Calculated properties

* Mg₂LaCdP₃ (#194): r2SCAN+SOC formation energy -0.95 eV per atom
* In₂Ge₂Te₇ (#227): MACE-MPA-0 (machine-learned potential) formation energy 0.07 eV per atom
* Hf₂PdSi₂ (#71): r2SCAN formation energy -0.89 eV per atom
* BeTe (#136): r2SCAN formation energy -0.40 eV per atom
* Al₂Te₂BrI (#8): PET-OMat-S+D3(BJ) (machine-learned potential) formation energy -0.73 eV per atom
* Sc₃ZnAl₃Ge₂ (#189): r2SCAN formation energy -0.63 eV per atom
* WTiV₂C₄ (#25): MS2 (remark: doubtful: it includes the strain energy of another functional's geometry) formation energy -0.07 eV per atom
* ordered Sn₀.₂₅Si₀.₂₅Ge₀.₅ (#115): r2SCAN (remark: doubtful: it includes the strain energy of another functional's geometry) formation energy 0.07 eV per atom
* Pd₃Pt₃Ag₂ (#10): PET-OMAD-S (machine-learned potential) formation energy -0.02 eV per atom
* SrAs₂Se₄ (#1): r2SCAN formation energy -0.72 eV per atom
* HfRhPt (#44): r2SCAN+SOC formation energy -0.83 eV per atom
* CaMgLaAg (#216): HSE06 (remark: doubtful: it includes the strain energy of another functional's geometry) formation energy -0.18 eV per atom
* Mo₃Te₂SSe₃ (#8): rVV10 formation energy -0.51 eV per atom
* VClBr₃ (#31): r2SCAN+D3(BJ) formation energy -1.22 eV per atom
* In₃AsN₂ (#36): MACE-MPA-0 (machine-learned potential) formation energy 0.01 eV per atom
* Ti3VC3N (R3m): rMS-RPBEl (remark: doubtful: it includes the strain energy of another functional's geometry) formation energy -1.00 eV per atom